Simulation summary

ωB97X-D3(BJ) predicts that gaseous RuBrCl3 (remark: a ground state's spin is unsure) has a dipole moment μ of 0.18 D.
DD-r2SCAN predicts that a Si vacancy defect neighboring Zr on the Si site in quartz (SiO$_2$) [#154] (in its lowest form at each charge) (remark: the supercell may bias an open shell's anisotropy; depends on the cell's size; not checked against measurements) has a strain derivative of the defect formation energy, dE_f/dε, for biaxial tension in the (001) plane, q = -1, E$_F$ at the VBM of -18 meV/%, a dE_f/dε for uniaxial stress ∥ [100] (ε > 0 in tension, q = -1, E$_F$ = E$_{VBM}$, min. over orientations) of -74 meV/% and a max ∂E$_{form}$/∂ε for [100] uniaxial stress, tension positive, maximum taken over orientations, charge state q = -1, ε$_F$ = VBM of 110 meV/%.
HSE06 ΔSCF on r2SCAN geometries gives a Ga atom (neighbours O at 1.88, 1.90, 1.98 and 2.01 Å; H at 1.65 Å; nearest metal Ga at 2.95 Å; 1.65 Å from the defect) at an O vacancy holding two H (charge +2; as one H on metal and a hydroxyl; the missing O was bonded to 2 Ga and 1 Zn; nearest metals Zn at 1.7 Å, Ga at 1.8 Å, Ga at 3.1 Å, Ga at 3.3 Å and Ga at 3.3 Å) in amorphous Ga-Zn-O with Ga:Zn = 2:1 (remark: not checked against measurements; a learned potential made the glass; includes a lasting rearrangement of the glass; without the cell's charged background, about 0.2 eV higher per unit of positive charge) a Ga 2p core-level binding energy shift relative to the Ga average in the defect-free film of 0.01 eV.
r2SCAN+rVV10 gives the etch step *TiI3 + *I → TiI4(g) (the Ti is an adatom, and takes I from the terrace) on Ti(0001) with 3.4×10¹⁴ I/cm² on its terrace (1.19 nm² cell) (remark: not checked against measurements; other bonds change too; r2SCAN+rVV10's magnetism here may be an artefact; the reference surface isn't in its lowest form) an energy of the desorbed gaseous product relative to its adsorbed state of 6.13 eV.
rev-vdW-DF2 predicts that Al(N(CH$_3$)$_2$)F$_2$/NiAl(100) (Al-terminated) (remark: this method missed its lab check) has an adsorbate binding energy (negative = attractive) of -3.08 eV and a formation energy E$_f$ with respect to solid aluminum and gaseous CH$_4$, NH$_3$, HF and H$_2$ of -4.07 eV.
GGA-PBEsol predicts that a monovacancy neighboring a substitutional Ti impurity in body-centered cubic Ta (in the lowest form on its migration path) (remark: a rival form or path lies close; this method missed its lab check) has a lowest eigenvalue of the elastic dipole tensor (positive for lattice expansion) of -12.1 eV, an intermediate eigenvalue of the elastic dipole tensor (positive for lattice expansion) of -10.9 eV and a largest eigenvalue of the defect force-dipole tensor (positive when the defect expands the lattice) of -10.9 eV.
r²SCAN predicts that the nearest metal to an H on metal at an O vacancy holding one H (charge +1) in amorphous Ga-Zn-O with Ga:Zn = 1:2 (remark: such values missed their lab check; a learned potential made the glass; some sites include a lasting rearrangement of the glass) has an average magnitude of C_Q(⁶⁷Zn) over 5 such Zn sites of 17.4 MHz, a smallest absolute ⁶⁷Zn NQCC (C_Q) of 5 sites with Zn in that position of 13.0 MHz, a largest absolute ⁶⁷Zn NQCC (C_Q) of 5 sites with Zn in that position of 19.9 MHz, a 1σ spread in the magnitude of C_Q(⁶⁷Zn) across 5 Zn sites of 3.1 MHz, an absolute ⁷¹Ga C_Q (mean of 16 sites where that metal is Ga) of 17.1 MHz and a minimum absolute ⁷¹Ga quadrupolar coupling constant C_Q among 16 sites where that atom is Ga of 8.6 MHz.
RPBE on r2SCAN geometries predicts that the recoil ejection of GaF from the surface of initially bare amorphous InGaZnO4, then modified (O replaced by 2 F: 0.9 per nm²) (kick along the outward normal to the group GaF as a whole with ligands that it shared with its neighbours, which has 3 Ga-O, 1 Ga-F and 1 F-In bonds to the surface and whose Ga lies 1.48 Å below the highest atom, 1.16 nm² cell at 0 K) (remark: not checked against measurements; a learned potential made the glass) has a neutral GaF removal energy at frozen geometry of 6.97 eV.
TASK on r2SCAN+rVV10 geometries predicts that a shorted capacitor of polar (Pca21) Hf0.5Zr0.5O2 (001) between Ta-ended TaN(111) electrodes (8 cation planes thick, ordered alloy, rock-salt TaN strained to fit the film, abrupt single-domain model, polarization counted from cubic fluorite, with 1 O removed for each outermost cation at its top interface, polarized away from the top interface) (remark: not checked against measurements) has an electric field across the film thickness (negative when opposing the polarisation) of 1.9 MV/cm.
rev-vdW-DF2 gives the reaction Sc(MeCp)3* → Sc(cyclo[C(CH2)CHCHCHCH])(MeCp)2* + H* on Al/Sc-terminated Al3Sc(111) precovered with 2.0 (MeCp) per nm² (2.03 nm² cell) (remark: the surface itself rearranges) a TS C···H distance (bond cleavage) of 1.62 angstrom, a magnitude of the imaginary frequency at the transition state in the rigid-slab approximation of 905 cm^-1, a total net Bader charge of the adsorbed species in the TS geometry of -0.86 e and an E$_{ZPE}$(TS) − E$_{ZPE}$(IS) of -0.21 eV.
r2SCAN with HSE06 band edges predicts that Rh on the Mg site in ordered Mg$_{0.25}$Zn$_{0.75}$Se [#215] (an ordered alloy) has a zero-phonon line energy E$_{ZPL}$ for capture of an electron by the defect with charge +1 of 1.98 eV, a relaxation energy for electron capture in charge state +1 of 0.31 eV, a mean phonon energy of the q → q − 1 electron-capture transition with q = +1 of 20 meV, a lower bound to the Huang-Rhys S factor for electron capture at a centre in charge state +1 of 16.0, a classical barrier for nonradiative electron capture in the +1 charge state of 2.20 eV and a spectral width of the emission at T = 300 K (e⁻ capture, initial q = +1) of 0.31 eV.
transition-state theory on RPBE with PBEsol's prefactor gives a single Mg atom adsorbed at an A-type, square-microfaceted step of Rh(111) (remark: the same calculation in r2SCAN+rVV10 missed its lab check on barriers; the prefactor is assumed, and may be tenfold off) an exchange-mediated step-descent rate per path, 25 °C of 0.090 s⁻¹, an exchange-mediated step-descent rate per path, 100 °C of 46 s⁻¹, an exchange-mediated step-descent rate per path, 250 °C of 55000 s⁻¹ and an exchange-mediated step-descent rate per path, 400 °C of 2.8e+06 s⁻¹.
r2SCAN ΔSCF gives Au on the Ga site in CuAu-I ordered In$_{0.5}$Ga$_{0.5}$As (In and Ga in alternate (001) planes (the real alloy is mostly random), charge 0, atom: As with 1 Ga at 2.43 Å, 1 Au at 2.52 Å and 2 In at 2.64 Å, 2.5 Å from the defect) (remark: such values missed their lab check; one k-point can split like atoms by about 0.3 eV) an initial-state term of ΔE$_B$(As 3d) (defective minus perfect crystal) of 0.18 eV.
LAK on r2SCAN geometries gives a Zn atom (bonded to 4 O and 1 H; to 4 O without the defect; 1.82 Å from the defect) at interstitial H (charge -1; as H on metal; nearest metals Zn at 1.7 Å, Zn at 1.8 Å, Ga at 3.0 Å, Ga at 3.1 Å and Ga at 3.1 Å) in amorphous Ga-Zn-O with Ga:Zn = 1:1 (remark: such values missed their lab check; a learned potential made the glass; usually not the lowest form at this charge; the sign means little, as η is near 1) a nuclear quadrupole coupling constant C_Q of ⁶⁷Zn of 23.9 MHz.
RPBE on rescaled r2SCAN geometries gives cleavage through a sheet of O on Si sites in the (001) plane of MoSi2 [I4/mmm] (C11b structure, 2.44 O per nm² or 1 per 4 primitive cells of the plane, neutral cell, cut between atomic planes 1.33 Å apart, with Si outermost on both sides) (remark: not checked against measurements) a rigid ΔW$_{sep}$ per O atom (doped minus pure crystal) of -2.09 eV, a maximum traction under rigid separation (estimated at the r2SCAN peak-traction opening) of 27.1 GPa and a relative change in peak traction compared with the pure crystal, estimated at the r2SCAN peak opening of -16.0 %.
r2SCAN+rVV10 with HSE06 band edges predicts that interstitial Ta in MgZnSe2 [P-4m2] (an ordered alloy, in the growth that favours it most, with chemical potentials relative to the elements of -0.11 eV for Ta) (remark: a lower state may be missing; an unsure finite-size correction; not checked against measurements) has an energy of formation for net charge +4 with the electron chemical potential at the VBM of -0.03 eV and an energy of formation for net charge +3 with the electron chemical potential at the VBM of 0.06 eV.
rev-vdW-DF2 predicts that an ordered monolayer of the alcohol C4H10O (R-OH → RO* + H*, R = butyl, H* on a surface anion) on bare tetragonal SrTiO3(001), TiO2-ended (remark: this kind of calculation missed its lab check; at one density or more, protons moved, so the layer isn't quite the equation's product) has a most favorable packing density by energy per molecule (3.3 or 4.95) of 3.30 molecules/nm².
PBEsol on HSE06 geometries predicts that N on the O site neighboring Mg on the Zr site in monoclinic ZrO$_2$ [#14] (charge 0, spin 1/2, on the O site with 3 Zr at a mean 2.09 Å, about C1 symmetry, nucleus: O with 3 Zr at 2.03 to 2.14 Å, 2.67 Å from the atom with the most spin) has an a$_{iso}$(¹⁷O) of -10.8 MHz, a ¹⁷O dipolar hyperfine coupling T (A∥ = a$_{iso}$ + 2T) of -6.97 MHz, a ¹⁷O C$_Q$ of -0.47 MHz and a net unpaired spin inside the atomic Voronoi polyhedron of 0.045 electrons.
HSE predicts that N on P's site next to a vacancy of Ga in zinc-blende GaP [F-43m] (charge -2, spin 1/2, about C1 symmetry, nucleus: P with 4 Ga at 2.36 to 2.41 Å, 7.45 Å from the atom with the most spin) has a net unpaired spin inside the atomic Voronoi polyhedron of 0.031 electrons, a l = 0 projected spin population in the atom's PAW sphere of 0.002 electrons and a p-orbital spin population in the atom's PAW sphere of 0.018 electrons.
DD-PBE0 on HSE06 geometries predicts that Au on the Si site in 3C-SiC (3C polytype, charge 0, spin 3/2, about Td symmetry, nucleus: Si with 4 C at 1.89 Å, 5.34 Å from the atom with the most spin, mean of 12 alike) (remark: the isotropic part lacks core polarization) has a Si-29 contact hyperfine constant of 0.45 MHz and a b(²⁹Si) (A∥ = a + 2b) of -0.04 MHz.
PBEsol ΔSCF on r2SCAN+rVV10 geometries predicts that an F atom (in C5HF6O2; bonded to C; one of 6 alike) of reacted hexafluoroacetylacetone (enol) (split into C5HF6O2 (on Hf) and H (on O)) on amorphous HfO$_2$ with a surface OH density of 6.7 nm⁻² (coverage 0.84 per nm²) (remark: not checked against measurements; one small patch, and a learned potential made the glass; other products may be lower) has a core-level F 1s binding-energy shift relative to F bonded to C in gaseous Hhfac, a mean over 6 such atoms of -1.81 eV.
PBE0-D3(BJ)//ωB97X-D3(BJ) predicts that the gas-phase dissociative electron attachment e⁻ + Te(NH2)(OtBu) → Te(OtBu) + NH2⁻ (remark: not checked against measurements) has a 0 K thermochemical limit for the reaction of 1.81 eV.
PBE0-D3(BJ)//ωB97X-D3(BJ) gives gaseous CoCp(chd)⁻ (doublet, anion of: (1,3-cyclohexadiene)(cyclopentadienyl)cobalt) a relative electronic energy of the quartet state (doublet = 0) of 0.21 eV.
r2SCAN ΔSCF gives a Ga atom (with a share of the trapped electrons; neighbours O at 1.86, 1.89 and 1.90 Å; nearest metal Ga at 2.35 Å; 1.77 Å from the defect) at an O vacancy holding one H (charge -1; as H on metal; the missing O was bonded to 3 Ga; nearest metals Ga at 1.8 Å, Ga at 1.8 Å, Ga at 1.9 Å, Zn at 3.6 Å and Ga at 3.6 Å) in amorphous Ga-Zn oxide (Ga:Zn = 5:1) (remark: not checked against measurements; a learned potential made the glass; metals trap two of the electrons; without the cell's charged background, about 0.2 eV higher per unit of positive charge) a Ga 2p core-level binding energy shift relative to the Ga average in the defect-free film of -0.90 eV.
LAK on r2SCAN geometries predicts that a Zn atom (bonded to 5 O; 3.39 Å from the defect) at interstitial H (charge -1; as H on metal; nearest metals Zn at 1.6 Å, Zn at 1.8 Å, Zn at 3.0 Å, Zn at 3.0 Å and Zn at 3.2 Å) in amorphous Ga-Zn-O with Ga:Zn = 1:5 (remark: such values missed their lab check; a learned potential made the glass; usually not the lowest form at this charge) has a nuclear quadrupole coupling constant C_Q of ⁶⁷Zn of 18.3 MHz.
HSE06 on r2SCAN+rVV10 geometries predicts that neodymium-doped tetragonal HfO$_2$ (space group P42/nmc) with Nd on 6.25% of its cation sites and compensating vacancies on 1.56% of its O sites (clamped to the polar phase's (111) plane at -2% biaxial strain, in its own lowest orientation, one quasi-random Hf30Nd2O63 cell) (remark: not checked against measurements; the tetragonal cell is distorted, and is tetragonal only on average; 4f levels left out) has a computed bandgap (counting any defect levels) of 5.83 eV.
HSE06 (relaxed in HSE06) gives fluorine substituting for oxygen in amorphous indium zinc oxide with In:Zn = 1:3 (mean over sites) (remark: a learned potential made the glass; not checked against measurements; a lower hop is often missed; one hop doesn't show how mobile it is) a minimum single-hop activation energy for F migration, q = +1 of 1.62 eV.
r²SCAN gives an interstitial vanadium atom in RhSi [#62] a Bader charge on V of 0.92 e, a local magnetic moment on V of 0.98 μB, a V$_{rel}$ of 19.7 Å3, a shortest V-Si interatomic distance of 2.27 angstrom and a shortest V-Rh interatomic distance of 2.42 angstrom.
r²SCAN predicts that an O atom (bonded to 4 In; 3.68 Å from the defect) at interstitial H (charge -1; as a hydroxyl; nearest metals In at 2.4 Å, Zn at 2.5 Å, In at 2.7 Å, In at 2.9 Å and In at 2.9 Å) in amorphous In-Zn oxide (In:Zn = 5:1) (remark: such values missed their lab check; a learned potential made the glass; it may ionize in a larger cell; metals trap two of the electrons, and in HSE06 such forms are almost never as stable as charge +1) has a ¹⁷O C_Q of 1.79 MHz and an asymmetry parameter η of the electric field gradient tensor of 0.17.
r2SCAN+rVV10 gives the band of the antisymmetric deformation of GeH3 bonded to Si (4 modes per cell) at the reacting site after the step Ge2H6(g) → GeH3* + GeH3* (at the two atoms of one dimer (bare Si and bare Si)) on H/Si(001)-(2×1) (fully covered apart from the reacting sites) (2.4 nm² cell) (remark: not checked against measurements; the product may have lower forms) an IR intensity per cell with the field normal to the surface of 3.3 km/mol.
HSE predicts that Ga on Hf's site near the interface of amorphous HfO2 on amorphous In3GaZn2O8 (1.2 Å into the amorphous HfO2 from interface 2, at a site bonded to 6 O) (remark: one site in one model; involves a charge at which the stack's own anions bond to each other; this method missed its lab check) has a Hubbard U of the defect level, U_eff, with q = 0 as the middle charge state of -0.88 eV.
harmonic transition-state theory on r2SCAN+rVV10//rev-vdW-DF2 gives (CH3)2NNH2(ads) → CH3N(CH2)NH2(ads) + H(ads) on acetylacetonate-covered Mo(110) (2.3 ligands/nm²) (1.75 nm² cell, acac: acetylacetonate) (remark: the same calculation in rev-vdW-DF2 missed its lab check on clean surfaces' barriers; the layer has a lower arrangement that the search missed; any barrier to entering the layer is left out; may be too fast, as any rise to the separated fragments isn't counted) a common logarithm of the reaction probability per surface collision from the gas phase at 300 °C, layer blocking not included of 0.0.